Calculated properties

polar o-phase of HfO<sub>2</sub> (Pca2₁), (011) film at 0% biaxial strain; r2SCAN+rVV10; effective number of nearest neighbors of Hf 6.8; mean interatomic distance from Hf to its bonded neighbors 2.132 Å; effective number of nearest neighbors of O 3.4; mean interatomic distance from O to its bonded neighbors 2.131 Å
polar orthorhombic (Pca21) Hf0.5Zr0.5O2, clamped to the polar phase's (001) plane at -2% biaxial strain, in its own lowest orientation, one quasi-random Hf16Zr16O64 cell; r2SCAN+rVV10; effective number of nearest neighbors of Hf 6.8; mean interatomic distance from Hf to its bonded neighbors 2.132 Å; effective number of nearest neighbors of Zr 6.7; mean interatomic distance from Zr to its bonded neighbors 2.144 Å; effective number of nearest neighbors of O 3.4; mean interatomic distance from O to its bonded neighbors 2.136 Å